First-principles data

HSE06 run on MnCo2Sn (P4/mmm), Ge substituting for Sn, 25% Ge finished: N(E) within ~0.4 eV of EF = 0.374 states/eV per atom, spin polarization near the Fermi level = -24.71 %, net μ_spin per cell = 25.67 Bohr magnetons, largest on-site spin moment = 3.813 Bohr magnetons